Calculated properties

LiPdGa₂ (Fm-3m, cubic), Pb-for-Ga substitution, site fraction 1/16 / AM05 (remark: doubtful: it includes the strain energy of another functional's geometry) / substitution energy 1.17 eV
BaLaAuSi₃ (Amm2, orthorhombic), Bi-for-Si substitution (site 1 of 6), site fraction 1/12 / DFT (PBE) (remark: doubtful: it includes the strain energy of another functional's geometry) / substitution energy 0.38 eV
ordered Ta₀.₇₅Nb₀.₂₅C (P-6m2, hexagonal), Cl-for-C substitution (next to 5 Ta), site fraction 1/16 / rSCAN (remark: doubtful: it includes the strain energy of another functional's geometry) / substitution energy 3.02 eV
Co₃NiFe₄ (Im-3m, cubic), Mn-for-Ni substitution, site fraction 1/4 / DFT (PBE) / substitution energy 0.10 eV
Sc₅AlN₆ (C2/m, monoclinic), Ti-for-Sc substitution (site 1 of 3), site fraction 1/10 / r2SCAN meta-GGA / substitution energy 0.33 eV
PbSnSeTe (R3m), Bi substituting for Sn, 1 in 7 / r2SCAN meta-GGA (remark: doubtful: it includes the strain energy of another functional's geometry) / substitution energy 0.57 eV
CaPd₅ (P6/mmm, hexagonal), Na-for-Ca substitution, +1.6% (0001) epitaxial strain, dopant fraction 1/6 / r2SCAN meta-GGA (remark: doubtful: it includes the strain energy of another functional's geometry) / substitution energy 2.27 eV
B1 HfN, Sn-for-Hf substitution, site fraction 1/27 / DFT (PBEsol) (remark: doubtful) / substitution energy 6.35 eV